Relaxed structures from a DFT study of the Si vacancy on Si-terminated C40 NbSi2(10-11)

They can include metastable forms and reference structures, such as a clean host or a free molecule. Learned potentials proposed many of the starting structures, and made any amorphous part.

A slab (Nb56Si135), relaxed in r2SCAN with the first 88 atoms held:
191
Lattice="9.5885 15.564 0 -9.5885 15.564 0 0 0 24" pbc="T T F"
Nb 1.199 2.395 6.5
Si -1.14 7.565 6.529
Si 3.654 7.565 6.529
Nb -5.993 10.177 6.5
Nb -1.198 10.177 6.5
Nb 3.596 10.177 6.5
Si -8.331 15.347 6.529
Si -3.537 15.347 6.529
Si 1.257 15.347 6.529
Si 6.051 15.347 6.529
Nb -3.596 17.959 6.5
Nb 1.199 17.959 6.5
Nb 5.993 17.959 6.5
Si -1.14 23.129 6.529
Si 3.654 23.129 6.529
Nb -1.198 25.741 6.5
Si 0 4.656 7.028
Si -7.191 12.438 7.028
Si -2.397 12.438 7.028
Si 2.397 12.438 7.028
Si 7.191 12.438 7.028
Si -4.794 20.22 7.028
Si 0 20.22 7.028
Si 4.794 20.22 7.028
Si -3.654 6.863 7.642
Si 1.14 6.863 7.642
Si -6.051 14.645 7.642
Si -1.257 14.645 7.642
Si 3.537 14.645 7.642
Si 8.331 14.645 7.642
Si -3.654 22.427 7.642
Si 1.14 22.427 7.642
Si -3.654 9.421 7.699
Si 1.14 9.421 7.699
Si -6.052 17.203 7.699
Si -1.257 17.203 7.699
Si 3.537 17.203 7.699
Si 8.331 17.203 7.699
Si -3.654 24.985 7.699
Si 1.14 24.985 7.699
Si -4.794 11.627 8.313
Si 0 11.627 8.313
Si 4.794 11.627 8.313
Si -7.191 19.409 8.313
Si -2.397 19.409 8.313
Si 2.397 19.409 8.313
Si 7.191 19.409 8.313
Si 0 27.191 8.313
Nb -1.198 6.106 8.841
Nb 3.596 6.106 8.841
Si -1.14 8.718 8.812
Si 3.654 8.718 8.812
Nb -8.39 13.888 8.841
Nb -3.596 13.888 8.841
Nb 1.199 13.888 8.841
Nb 5.993 13.888 8.841
Si -8.331 16.5 8.812
Si -3.537 16.5 8.812
Si 1.257 16.5 8.812
Si 6.052 16.5 8.812
Nb -1.198 21.67 8.841
Nb 3.596 21.67 8.841
Si -1.14 24.282 8.812
Si 3.654 24.282 8.812
Nb 0 3.143 9.426
Nb -2.397 10.925 9.426
Nb 2.397 10.925 9.426
Nb -4.794 18.707 9.426
Nb 0 18.707 9.426
Nb 4.794 18.707 9.426
Nb -2.397 26.489 9.426
Nb 2.397 26.489 9.426
Si 1.257 5.35 10.04
Nb -3.596 7.962 10.012
Nb 1.199 7.962 10.012
Si -5.934 13.132 10.04
Si -1.14 13.132 10.04
Si 3.654 13.132 10.04
Nb -5.993 15.744 10.012
Nb -1.198 15.744 10.012
Nb 3.596 15.744 10.012
Nb 8.39 15.744 10.012
Si -3.537 20.914 10.04
Si 1.257 20.914 10.04
Si 6.052 20.914 10.04
Nb -3.596 23.526 10.012
Nb 1.199 23.526 10.012
Si -1.14 28.696 10.04
Si -4.792 10.239 10.511
Si 0.001 10.232 10.503
Si 4.793 10.23 10.508
Si -7.194 18.011 10.506
Si -2.398 18.011 10.506
Si 2.396 18.013 10.504
Si 7.188 18.008 10.506
Si -0.012 25.799 10.548
Si 1.153 12.438 11.149
Si 5.926 12.445 11.135
Si -1.242 4.648 11.154
Si -1.257 7.183 11.232
Si 3.535 7.187 11.237
Si -3.638 12.439 11.156
Si -8.468 14.973 11.233
Si -3.655 14.97 11.233
Si 1.136 14.973 11.233
Si 5.929 14.981 11.224
Si -6.039 20.216 11.155
Si -1.241 20.218 11.155
Si 3.553 20.211 11.16
Si 3.532 22.738 11.23
Si -1.26 22.758 11.248
Si 1.135 27.99 11.172
Si -2.4 9.409 11.834
Si 2.375 9.402 11.848
Si -4.816 17.188 11.847
Si -0.028 17.186 11.85
Si 2.407 24.956 11.812
Si -0.028 1.63 11.851
Si 4.764 17.192 11.852
Si -2.417 24.98 11.858
Nb 1.234 3.862 12.325
Nb -5.972 11.648 12.343
Nb -1.16 11.653 12.314
Nb 3.613 11.655 12.303
Nb -3.562 19.422 12.32
Nb 1.229 19.421 12.319
Nb 6.023 19.426 12.319
Si -3.55 6.486 12.407
Si 1.23 6.503 12.415
Si -5.948 14.289 12.399
Si -1.164 14.287 12.415
Si 3.63 14.293 12.411
Si 8.406 14.279 12.448
Si 1.24 22.05 12.442
Si -3.577 22.054 12.4
Nb -1.213 27.252 12.355
Nb -4.783 8.743 12.91
Nb -0.024 8.766 12.948
Nb -7.212 16.549 12.941
Nb 4.768 8.77 12.964
Nb -2.427 16.541 12.957
Nb 2.367 16.548 12.954
Nb 7.165 16.555 12.956
Nb -0.024 24.299 12.978
Si -1.148 3.209 13.441
Si -3.539 10.972 13.428
Si 1.25 10.983 13.414
Si 6.018 11.007 13.44
Nb 5.951 13.554 13.43
Si -5.935 18.764 13.43
Si -1.145 18.755 13.425
Si 3.642 18.773 13.434
Nb -1.171 5.75 13.503
Nb -3.568 13.528 13.505
Nb 1.222 13.536 13.501
Nb -5.974 21.314 13.51
Nb -1.179 21.301 13.507
Nb 3.628 21.328 13.502
Si 1.281 26.478 13.462
Nb 1.253 29.074 13.534
Si 0.004 0.25 14.03
Si -2.39 8 14.033
Si 2.465 23.692 13.993
Si 2.382 8.008 14.06
Si -4.81 15.788 14.068
Si -0.012 15.79 14.059
Si 4.779 15.801 14.064
Si -2.427 23.507 14.067
Si 1.239 5.208 14.646
Si -5.926 13.01 14.644
Si -1.146 12.982 14.65
Si -1.499 25.85 14.615
Si -1.229 10.443 14.747
Si 3.622 12.959 14.657
Si -3.564 20.748 14.651
Si 1.26 20.77 14.665
Si 6.044 20.76 14.655
Si 1.161 2.632 14.761
Si -5.856 10.354 14.768
Si 3.51 10.462 14.753
Si -3.638 18.218 14.77
Si 1.15 18.226 14.764
Si 5.938 18.218 14.767
Si -0.193 27.684 14.997
Si -3.537 9.582 15.433
Si 1.17 9.613 15.413
Si -6.017 17.396 15.421
Si -1.215 17.392 15.421
Si 3.574 17.398 15.422
Si 8.377 17.397 15.425
Si -3.704 25.09 15.446

A slab (Nb56Si135), relaxed in r2SCAN with the first 88 atoms held:
191
Lattice="9.5885 15.564 0 -9.5885 15.564 0 0 0 24" pbc="T T F"
Nb 1.199 2.395 6.5
Si -1.14 7.565 6.529
Si 3.654 7.565 6.529
Nb -5.993 10.177 6.5
Nb -1.198 10.177 6.5
Nb 3.596 10.177 6.5
Si -8.331 15.347 6.529
Si -3.537 15.347 6.529
Si 1.257 15.347 6.529
Si 6.051 15.347 6.529
Nb -3.596 17.959 6.5
Nb 1.199 17.959 6.5
Nb 5.993 17.959 6.5
Si -1.14 23.129 6.529
Si 3.654 23.129 6.529
Nb -1.198 25.741 6.5
Si 0 4.656 7.028
Si -7.191 12.438 7.028
Si -2.397 12.438 7.028
Si 2.397 12.438 7.028
Si 7.191 12.438 7.028
Si -4.794 20.22 7.028
Si 0 20.22 7.028
Si 4.794 20.22 7.028
Si -3.654 6.863 7.642
Si 1.14 6.863 7.642
Si -6.051 14.645 7.642
Si -1.257 14.645 7.642
Si 3.537 14.645 7.642
Si 8.331 14.645 7.642
Si -3.654 22.427 7.642
Si 1.14 22.427 7.642
Si -3.654 9.421 7.699
Si 1.14 9.421 7.699
Si -6.052 17.203 7.699
Si -1.257 17.203 7.699
Si 3.537 17.203 7.699
Si 8.331 17.203 7.699
Si -3.654 24.985 7.699
Si 1.14 24.985 7.699
Si -4.794 11.627 8.313
Si 0 11.627 8.313
Si 4.794 11.627 8.313
Si -7.191 19.409 8.313
Si -2.397 19.409 8.313
Si 2.397 19.409 8.313
Si 7.191 19.409 8.313
Si 0 27.191 8.313
Nb -1.198 6.106 8.841
Nb 3.596 6.106 8.841
Si -1.14 8.718 8.812
Si 3.654 8.718 8.812
Nb -8.39 13.888 8.841
Nb -3.596 13.888 8.841
Nb 1.199 13.888 8.841
Nb 5.993 13.888 8.841
Si -8.331 16.5 8.812
Si -3.537 16.5 8.812
Si 1.257 16.5 8.812
Si 6.052 16.5 8.812
Nb -1.198 21.67 8.841
Nb 3.596 21.67 8.841
Si -1.14 24.282 8.812
Si 3.654 24.282 8.812
Nb 0 3.143 9.426
Nb -2.397 10.925 9.426
Nb 2.397 10.925 9.426
Nb -4.794 18.707 9.426
Nb 0 18.707 9.426
Nb 4.794 18.707 9.426
Nb -2.397 26.489 9.426
Nb 2.397 26.489 9.426
Si 1.257 5.35 10.04
Nb -3.596 7.962 10.012
Nb 1.199 7.962 10.012
Si -5.934 13.132 10.04
Si -1.14 13.132 10.04
Si 3.654 13.132 10.04
Nb -5.993 15.744 10.012
Nb -1.198 15.744 10.012
Nb 3.596 15.744 10.012
Nb 8.39 15.744 10.012
Si -3.537 20.914 10.04
Si 1.257 20.914 10.04
Si 6.052 20.914 10.04
Nb -3.596 23.526 10.012
Nb 1.199 23.526 10.012
Si -1.14 28.696 10.04
Si -4.797 10.24 10.511
Si 0.003 10.232 10.502
Si 4.79 10.227 10.503
Si -7.195 18.008 10.508
Si -2.394 18.015 10.513
Si 2.375 18.035 10.545
Si 7.188 18.012 10.51
Si 0.002 25.788 10.529
Si 1.155 12.436 11.148
Si 5.934 12.442 11.141
Si -1.244 4.644 11.156
Si -1.247 7.181 11.234
Si 3.521 7.181 11.229
Si -3.646 12.434 11.162
Si -8.463 14.95 11.245
Si -3.649 14.97 11.248
Si 1.114 14.969 11.224
Si 5.934 14.974 11.236
Si -6.034 20.215 11.158
Si -1.253 20.221 11.166
Si 3.566 20.22 11.163
Si -1.265 22.769 11.247
Si 3.542 22.77 11.212
Si 1.14 27.972 11.178
Si -2.392 9.405 11.829
Si 2.366 9.406 11.849
Si -0.028 1.618 11.854
Si -4.814 17.183 11.853
Si -0.01 17.239 11.864
Si 4.773 17.188 11.86
Si -2.41 24.964 11.851
Si 2.352 25 11.863
Si 1.268 22.085 12.202
Nb 1.23 3.859 12.323
Nb -1.157 11.649 12.309
Nb 3.618 11.643 12.315
Nb -3.567 19.421 12.32
Nb 6.014 19.428 12.328
Nb -1.235 27.231 12.264
Si -3.548 6.484 12.403
Si 1.226 6.499 12.422
Nb -5.965 11.64 12.351
Si -5.964 14.278 12.403
Si -1.177 14.288 12.41
Si 3.64 14.263 12.397
Si 8.412 14.274 12.435
Si -3.569 22.062 12.413
Nb 1.239 19.494 12.454
Nb -4.787 8.737 12.895
Nb 4.747 8.751 12.929
Nb -7.216 16.54 12.944
Nb 2.397 16.486 12.909
Nb -0.026 8.774 12.957
Nb 7.162 16.543 12.967
Nb -2.409 16.565 12.985
Nb -0.031 24.306 13.052
Si -1.149 3.19 13.44
Si -3.527 10.956 13.416
Si 1.246 10.991 13.43
Si 6.041 10.959 13.402
Si -5.936 18.754 13.422
Nb -1.177 5.737 13.506
Nb -3.573 13.517 13.52
Nb 1.221 13.537 13.488
Nb 6.018 13.518 13.498
Si -1.14 18.817 13.52
Si 3.624 18.774 13.46
Nb -5.976 21.316 13.507
Nb -1.207 21.361 13.493
Nb 3.638 21.366 13.488
Si 1.117 26.542 13.51
Nb 1.217 29.062 13.523
Si -2.384 7.988 14.026
Si 0.007 15.794 14.047
Si -0.008 0.219 14.057
Si 2.384 8.018 14.055
Si 4.783 15.745 14.069
Si -4.812 15.774 14.067
Si -2.475 23.575 14.069
Si 2.522 23.831 14.099
Si 1.177 21.811 14.528
Si 3.628 12.986 14.634
Si 1.243 5.193 14.653
Si 3.571 10.413 14.74
Si -5.966 13.003 14.654
Si -1.145 12.977 14.652
Si 1.223 17.987 14.706
Si -3.564 20.745 14.662
Si 6.035 20.757 14.659
Si -1.349 26.062 14.684
Si -1.136 28.486 14.677
Si 1.159 2.633 14.759
Si -5.776 10.374 14.831
Si -1.24 10.456 14.752
Si -3.699 18.236 14.774
Si 5.968 18.231 14.792
Si -3.515 9.563 15.427
Si 1.197 9.629 15.427
Si 5.911 9.604 15.411
Si 3.552 17.346 15.383
Si -6.033 17.376 15.416
Si 8.394 17.382 15.439
Si -1.216 17.367 15.45

A slab (Nb56Si135), relaxed in r2SCAN with the first 88 atoms held:
191
Lattice="9.5885 15.564 0 -9.5885 15.564 0 0 0 24" pbc="T T F"
Nb 1.199 2.395 6.5
Si -1.14 7.565 6.529
Si 3.654 7.565 6.529
Nb -5.993 10.177 6.5
Nb -1.198 10.177 6.5
Nb 3.596 10.177 6.5
Si -8.331 15.347 6.529
Si -3.537 15.347 6.529
Si 1.257 15.347 6.529
Si 6.051 15.347 6.529
Nb -3.596 17.959 6.5
Nb 1.199 17.959 6.5
Nb 5.993 17.959 6.5
Si -1.14 23.129 6.529
Si 3.654 23.129 6.529
Nb -1.198 25.741 6.5
Si 0 4.656 7.028
Si -7.191 12.438 7.028
Si -2.397 12.438 7.028
Si 2.397 12.438 7.028
Si 7.191 12.438 7.028
Si -4.794 20.22 7.028
Si 0 20.22 7.028
Si 4.794 20.22 7.028
Si -3.654 6.863 7.642
Si 1.14 6.863 7.642
Si -6.051 14.645 7.642
Si -1.257 14.645 7.642
Si 3.537 14.645 7.642
Si 8.331 14.645 7.642
Si -3.654 22.427 7.642
Si 1.14 22.427 7.642
Si -3.654 9.421 7.699
Si 1.14 9.421 7.699
Si -6.052 17.203 7.699
Si -1.257 17.203 7.699
Si 3.537 17.203 7.699
Si 8.331 17.203 7.699
Si -3.654 24.985 7.699
Si 1.14 24.985 7.699
Si -4.794 11.627 8.313
Si 0 11.627 8.313
Si 4.794 11.627 8.313
Si -7.191 19.409 8.313
Si -2.397 19.409 8.313
Si 2.397 19.409 8.313
Si 7.191 19.409 8.313
Si 0 27.191 8.313
Nb -1.198 6.106 8.841
Nb 3.596 6.106 8.841
Si -1.14 8.718 8.812
Si 3.654 8.718 8.812
Nb -8.39 13.888 8.841
Nb -3.596 13.888 8.841
Nb 1.199 13.888 8.841
Nb 5.993 13.888 8.841
Si -8.331 16.5 8.812
Si -3.537 16.5 8.812
Si 1.257 16.5 8.812
Si 6.052 16.5 8.812
Nb -1.198 21.67 8.841
Nb 3.596 21.67 8.841
Si -1.14 24.282 8.812
Si 3.654 24.282 8.812
Nb 0 3.143 9.426
Nb -2.397 10.925 9.426
Nb 2.397 10.925 9.426
Nb -4.794 18.707 9.426
Nb 0 18.707 9.426
Nb 4.794 18.707 9.426
Nb -2.397 26.489 9.426
Nb 2.397 26.489 9.426
Si 1.257 5.35 10.04
Nb -3.596 7.962 10.012
Nb 1.199 7.962 10.012
Si -5.934 13.132 10.04
Si -1.14 13.132 10.04
Si 3.654 13.132 10.04
Nb -5.993 15.744 10.012
Nb -1.198 15.744 10.012
Nb 3.596 15.744 10.012
Nb 8.39 15.744 10.012
Si -3.537 20.914 10.04
Si 1.257 20.914 10.04
Si 6.052 20.914 10.04
Nb -3.596 23.526 10.012
Nb 1.199 23.526 10.012
Si -1.14 28.696 10.04
Si -4.8 10.233 10.504
Si -0.001 10.228 10.505
Si 4.793 10.232 10.508
Si -7.194 18.012 10.511
Si -2.398 18.015 10.505
Si 2.389 18.012 10.506
Si 7.199 18.014 10.516
Si -0.014 25.806 10.543
Si 3.541 20.221 11.142
Si -1.249 4.622 11.187
Si -1.263 7.168 11.243
Si 3.513 7.176 11.229
Si -3.64 12.436 11.151
Si 1.154 12.435 11.159
Si 5.94 12.435 11.17
Si -8.44 14.987 11.215
Si -3.654 14.969 11.233
Si 1.126 14.966 11.227
Si 5.939 14.979 11.245
Si -6.042 20.214 11.156
Si -1.243 20.225 11.156
Si -1.257 22.759 11.242
Si 3.537 22.751 11.226
Si 1.154 27.998 11.161
Si -2.411 9.402 11.84
Si -4.813 17.188 11.845
Si -0.029 17.192 11.85
Si 4.763 17.193 11.833
Si -0.046 1.667 11.851
Si 2.357 9.41 11.851
Si -2.394 24.991 11.916
Si 2.365 24.97 11.865
Si 8.467 14.349 12.249
Nb 1.238 3.857 12.332
Nb -5.968 11.643 12.328
Nb -1.173 11.649 12.309
Nb 3.623 11.635 12.333
Nb -3.564 19.435 12.319
Nb 1.225 19.434 12.32
Nb 5.971 19.439 12.276
Si -3.567 6.487 12.423
Si 1.21 6.491 12.407
Si -5.939 14.276 12.408
Si -1.168 14.285 12.417
Si 3.633 14.288 12.418
Si -3.571 22.072 12.402
Si 1.237 22.076 12.421
Nb -1.169 27.282 12.386
Nb 4.737 8.746 12.926
Nb -4.797 8.754 12.931
Nb -7.213 16.522 12.946
Nb 2.341 16.534 12.935
Nb -0.029 8.769 12.952
Nb -2.431 16.553 12.954
Nb 7.148 16.565 12.975
Nb 0 24.295 12.974
Si -3.543 10.982 13.396
Si 1.237 10.996 13.436
Si -5.947 18.745 13.421
Si 3.645 18.739 13.411
Si -1.15 18.775 13.426
Nb -1.182 5.717 13.527
Si 6.05 10.969 13.469
Nb -8.348 13.549 13.479
Nb -3.568 13.528 13.505
Nb 1.217 13.546 13.505
Nb 6.046 13.572 13.524
Nb -5.98 21.305 13.508
Nb -1.176 21.322 13.512
Nb 3.623 21.302 13.486
Si 1.203 26.52 13.501
Si -1.225 3.191 13.586
Si 2.361 7.993 14.041
Si -4.796 15.782 14.047
Si 2.459 23.571 14.043
Si -0.07 0.321 14.102
Si -2.405 7.993 14.053
Si -0.019 15.801 14.063
Si 4.764 15.792 14.075
Si -2.508 23.54 14.095
Si -1.084 29.016 14.509
Si -5.927 12.938 14.649
Si 3.615 12.951 14.637
Si -3.554 20.768 14.647
Si 1.222 5.175 14.65
Si 3.524 10.334 14.735
Si -1.148 12.972 14.656
Si 1.156 18.206 14.748
Si 5.816 18.267 14.712
Si 6.053 20.709 14.675
Si 1.247 20.753 14.651
Si 1.243 2.618 14.799
Si -6.083 10.384 14.755
Si -1.263 10.443 14.77
Si -3.65 18.222 14.764
Si -3.643 9.607 15.365
Si 1.175 9.597 15.407
Si 5.776 9.568 15.382
Si 7.238 15.325 15.384
Si -5.977 17.372 15.417
Si -1.222 17.409 15.419
Si 3.546 17.365 15.416
Si 1.269 25.086 15.442
